Simulation summary

formula; system; method; remark; reaction energy ΔE of passivation by atom exchange with H2 molecules, for a Fermi level in the middle of the GaN band gap (ΔE < 0 if exothermic) [eV]
Ca on Ga's site with added H near the interface of Al2O3 on GaN(0001); 3.3 Å into the GaN from interface 1, the Ga face, (0001), of GaN against Al2O3; HISS; "one site in one model; its depth differs with its charge; not checked against measurements"; -0.90